First-principles data

[r²SCAN] Ta5Nb6W (space group Immm): unscreened plasma energy of free electrons = 7.34 eV, least unscreened plasma energy over polarisations = 6.77 eV, lowest plasmon = 11.53 eV, plasmonic quality −ε1/ε2 at 633 nm = 0.10, sunlight absorbed by an opaque piece = 32 %, daylight through a 10 nm film = 28 %
[r²SCAN] ZrPtZn (space group Pnma): unscreened plasma energy of free electrons = 3.75 eV, least unscreened plasma energy over polarisations = 2.90 eV, lowest plasmon = 14.53 eV, plasmonic quality −ε1/ε2 at 633 nm = 0.19, sunlight absorbed by an opaque piece = 39 %, daylight through a 10 nm film = 26 %
[r²SCAN] Ga2 La1 Pd1 Rh1 (space group No. 119): unscreened plasma energy of free electrons = 4.54 eV, least unscreened plasma energy over polarisations = 3.66 eV, lowest plasmon = 12.65 eV, plasmonic quality −ε1/ε2 at 633 nm = 0.32, sunlight absorbed by an opaque piece = 39 %, daylight through a 10 nm film = 31 %
[r²SCAN] Au1 Ni2 Zr1 (space group No. 119): unscreened plasma energy of free electrons = 4.19 eV, least unscreened plasma energy over polarisations = 3.35 eV, lowest plasmon = 12.91 eV, interband onset = 0.61 eV, sunlight absorbed by an opaque piece = 46 %, daylight through a 10 nm film = 13 %
[r²SCAN] Al1 Ni1 Pd1 Sc1 (space group No. 216): unscreened plasma energy of free electrons = 5.62 eV, lowest plasmon = 5.58 eV, plasmonic quality −ε1/ε2 at 633 nm = 0.33, sunlight absorbed by an opaque piece = 39 %, daylight through a 10 nm film = 44 %, mean interband ε2 from 800 to 2500 nm = 26
[r²SCAN] Co2 Sc1 Zr1 (space group No. 123): unscreened plasma energy of free electrons = 4.54 eV, lowest plasmon = 14.04 eV, sunlight absorbed by an opaque piece = 50 %, daylight through a 10 nm film = 24 %, width of hyperbolic range = 0.00 eV, mean interband ε2 from 800 to 2500 nm = 13
[r²SCAN] YPdAgSi2 (space group I-4m2): unscreened plasma energy of free electrons = 5.36 eV, least unscreened plasma energy over polarisations = 4.84 eV, lowest plasmon = 15.24 eV, plasmonic quality −ε1/ε2 at 633 nm = 0.13, sunlight absorbed by an opaque piece = 45 %, daylight through a 10 nm film = 37 %
[r²SCAN] TiMoGaC (space group P63mc): unscreened plasma energy of free electrons = 3.80 eV, least unscreened plasma energy over polarisations = 2.88 eV, lowest plasmon = 19.20 eV, sunlight absorbed by an opaque piece = 47 %, daylight through a 10 nm film = 23 %, width of hyperbolic range = 0.04 eV
[r²SCAN] Ca3 Ga2 In1 Mg3 (space group No. 189): unscreened plasma energy of free electrons = 3.97 eV, least unscreened plasma energy over polarisations = 2.83 eV, lowest plasmon = 11.61 eV, plasmonic quality −ε1/ε2 at 633 nm = 0.50, sunlight absorbed by an opaque piece = 36 %, daylight through a 10 nm film = 24 %
[r²SCAN] Al1 Au3 Zn2 (space group No. 65): unscreened plasma energy of free electrons = 8.53 eV, least unscreened plasma energy over polarisations = 8.38 eV, lowest plasmon = 15.31 eV, plasmonic quality −ε1/ε2 at 633 nm = 0.75, sunlight absorbed by an opaque piece = 22 %, daylight through a 10 nm film = 17 %
[r²SCAN] Ag2 Ca3 Zn4 (space group No. 12): unscreened plasma energy of free electrons = 5.49 eV, least unscreened plasma energy over polarisations = 4.93 eV, lowest plasmon = 11.01 eV, plasmonic quality −ε1/ε2 at 633 nm = 1.8, sunlight absorbed by an opaque piece = 23 %, daylight through a 10 nm film = 45 %
[r²SCAN] Cu1 La3 Zn3 (space group No. 44): unscreened plasma energy of free electrons = 3.00 eV, least unscreened plasma energy over polarisations = 2.56 eV, lowest plasmon = 11.89 eV, plasmonic quality −ε1/ε2 at 633 nm = 0.77, sunlight absorbed by an opaque piece = 33 %, daylight through a 10 nm film = 31 %